{"formula": "α-cristobalite SiO2(101) surface with 4.9 single silanol groups/nm²", "case": "reaction O-SiH2I* + H2O2 → O-SiHI(OH)* + H2O (oxidant's insertion; following O-H* + SiH2I2 → O-SiH2I* + HI; the grafted Si is bonded to one O of the surface), A_cell = 1.63 nm²", "xc": "HSE06-D3(BJ)//r2SCAN+rVV10", "remark": "not checked against measurements; a lower path may exist; other bonds change too", "activation barrier (from the adsorbed state) [eV]": 1.03, "transition-state energy (relative to the separated reactants) [eV]": 0.35, "reverse barrier (from the adsorbed products) [eV]": 6.00, "overall barrier (largest rise from any state to a later one, desorption included) [eV]": 1.40}
{"formula": "ferroelectric orthorhombic hafnium dioxide", "case": "F–N complex (F(O)–N(O)), charge +1, spin 1/2, on the O site with 3 Hf at a mean 2.10 Å and the O site with 3 Hf at a mean 2.10 Å, about C1 symmetry, nucleus: Hf with 5 O at 2.03 to 2.20 Å, 1 N at 2.16 Å and 1 F at 2.34 Å, 2.16 Å from the atom with the most spin", "xc": "r2SCAN on HSE06 geometries", "remark": "the electron may be partly the host's own", "net spin on the atom (in its Voronoi cell) [electrons]": -0.009}